At the HSE06 hybrid DFT level, V2WO8 in No. 1 (P1 site ordering, fraction of unlike pairs = 30%) (remark: doubtful: it includes the strain energy of another functional's geometry) shows an energy measured from that of the Cm ordering with an unlike-pair fraction of 20% of 20.19 meV per atom.